First-principles data

formula; space group; system; theory; remark; result
4H-silicon carbide; -; interstitial O adjacent to a S-on-C substitution, 4H polytype, charge 0, on the C site with 4 Si at 1.89 Å, atom: S with 4 Si at 2.07 to 2.27 Å and 1 O at 2.29 Å, part of the defect; HSE06 ΔSCF on r2SCAN geometries; such values missed their lab check, which had only other elements; S 2p core-level binding energy shift relative to substitutional S on the C site in charge state +2 -1.67 eV
C; Fd-3m; S on C's site next to interstitial H, charge -1, atom: S with 1 H at 1.28 Å and 4 C at 1.71 to 1.86 Å, part of the defect; r2SCAN ΔSCF; "such values missed their lab check, which had only other elements; one k-point can split like atoms by about 0.3 eV"; "S 2p core-level binding energy shift relative to substitutional S on the C site in charge state +2 -7.16 eV; S 2p initial-state CLS vs. S_C (q = +2) -6.68 eV; core-hole screening contribution to the S 2p binding-energy shift with respect to substitutional S_C with charge +2 -0.48 eV"